DFT results

compound & system & functional & magnetization integrated over the atomic spheres of the Ir at 17.32 fs [Bohr magnetons] & magnetization integrated over the atomic spheres of the Ir at 37.23 fs [Bohr magnetons] & magnetization integrated over the atomic spheres of the Ir at 59.12 fs [Bohr magnetons] & magnetization integrated over the atomic spheres of the Ir at 79.94 fs [Bohr magnetons] & magnetization integrated over the atomic spheres of the Ir at 109.92 fs [Bohr magnetons] & magnetization integrated over the atomic spheres of the Ir at 145.58 fs [Bohr magnetons] \\
\hline
Ir(100) without adsorbates & recoil ejection of Ir from the surface, kick along the outward normal to the Ir atom, which has 8 Ir-Ir bonds to the surface and is outermost, 1.18 nm² cell at 0 K, one trajectory after a recoil of 9.032 eV & r2SCAN molecular dynamics & 0.00 & 1.66 & 1.85 & 2.06 & 2.21 & 2.34 \\